DFT results

RPBE ΔSCF on r2SCAN+rVV10 geometries predicts that a surface Cu atom (bonded to H and 9 Cu; level with the adsorbate-free surface's top heavy atom; one of 2 alike) beside the adsorbed product of the step C5H5* → C5H4* + H* (earlier: Cp is adsorbed alone) on bare (111)-oriented copper surface (coverage = 1.14/nm2) (remark: its lab check passed, but had no case like this; the product may have lower forms) has a binding energy of the Cu 2p3/2 photoemission line (zero at the Fermi level, calibrated using one measured line) of 932.73 eV and a copper 2p3/2 core-electron binding energy shift (ΔCEBE) from the same level in the substrate of -0.08 eV.
r2SCAN ΔSCF on r2SCAN+rVV10 geometries predicts that a Cu atom (in C5H7CuO2; bonded to 2 O, and to 2 W of the surface) of the adsorbed product of the step Cu(acac)2 → Cu(acac)* + acac* on bare (110)-oriented tungsten surface (coverage = 0.88/nm2) (remark: its lab check passed, but had no case like this; its calibration, in a metal, may not carry over; the product may have lower forms; less sure for a transition metal in a compound) has a binding energy of the Cu 2p3/2 photoemission line (zero at the Fermi level, calibrated using one measured line) of 932.46 eV.
HSE06 ΔSCF on r2SCAN+rVV10 geometries predicts that a surface Cu atom (bonded to O, and to Cl of the adsorbate; 0.7 Å below the adsorbate-free surface's top heavy atom) beside reacted SiHCl3 (split into Cl2HSi (on Cu and O) and Cl (on Cu)) on bare Cu2O(111) (coverage 0.81 per nm²) (remark: its lab check passed, but had no case like this; another termination may be more stable; the surface is metastable, as it has a lower form; includes a rearrangement of the slab; its calibration, in a metal, may not carry over; other products may be lower; less sure for a transition metal in a compound) has an EB(Cu 2p3/2) (adsorbate-free surface E_vac = 0, calibrated to one experimental line) of 937.80 eV.